amorphous InGaZnO₄, O atom (neighbours Ga at 1.85 Å (which has 4 O), Zn at 2.10 Å (4 O), Zn at 2.14 Å (5 O), In at 2.22 Å (4 O); 2.32 Å from the defect) at an O vacancy (charge 0; the missing O was bonded to 2 In, 1 Ga and 1 Zn; nearest metals In at 2.0 Å, In at 2.1 Å, Ga at 2.4 Å, Zn at 2.4 Å and In at 3.2 Å), broadened by 1 eV, energy scale aligned to the experimental peak of ZnO; r2SCAN with a full core hole (remark: not checked against measurements; a learned potential made the glass); peak cross-section of the O K-edge absorption (1st of 4 peaks): 1.66 Mb; peak cross-section of the O K-edge absorption (2nd of 4 peaks): 0.50 Mb; peak cross-section of the O K-edge absorption (3rd of 4 peaks): 0.52 Mb; peak cross-section of the O K-edge absorption (4th of 4 peaks): 0.40 Mb